First-principles data

When a 2-atom Sb cluster on bare GaAs(110) (lowest form found, unreacted with the surface) is calculated with r²SCAN+rVV10 (remark: this method missed its lab check), the −E<sub>form</sub> per atom of the adsorbed cluster, relative to isolated adatoms (positive = stable) is 0.43 eV, the energy cost of splitting off one atom as an isolated adatom is 0.86 eV and the energy released per atom on forming the adsorbed cluster from free gas-phase atoms (positive if exothermic) is 2.33 eV.
When a cluster of 3 W atoms on the 2×1-reconstructed Si(100) surface with one Cl adsorbed on each dimer atom (lowest form found, including any reaction with the surface) is calculated with PBEsol (remark: the same calculation in r2SCAN+rVV10 missed its lab check; an atom lies within the surface; includes the cost of raising sunken adatoms to the surface; it reacts with the surface, and a lower structure may well be missing), the −E<sub>form</sub> per atom of the adsorbed cluster, relative to isolated adatoms (positive = stable) is 0.89 eV.
We ran PBEsol on 6-atom Mn cluster on the Ti(0001) surface (lowest form found, unreacted with the surface) (remark: the same calculation in r2SCAN+rVV10 missed its lab check; includes a change of the slab's own moment; the program warned about an electronic state; the slab's magnetism may be an artefact; its magnetic state differs between methods) and found that its −E<sub>form</sub> per atom of the adsorbed cluster, relative to isolated adatoms (positive = stable) is 0.32 eV and its energy released per atom on forming the adsorbed cluster from free gas-phase atoms (positive if exothermic) is 4.01 eV.
We ran PBEsol on Zn_5/O-TiN(111) (full O layer on the next N sites) (lowest form found, unreacted with the surface) (remark: the same calculation in r2SCAN+rVV10 missed its lab check; a larger cell may hold a lower, longer shape; an idealized termination) and found that its −E<sub>form</sub> per atom of the adsorbed cluster, relative to isolated adatoms (positive = stable) is 0.78 eV, its energy cost of splitting off one atom as an isolated adatom is 0.74 eV, its excess energy per atom relative to the bulk metal is 0.74 eV, its energy released per atom on forming the adsorbed cluster from free gas-phase atoms (positive if exothermic) is 0.84 eV and its splitting energy into 3-atom + 2-atom adsorbed clusters is 0.48 eV.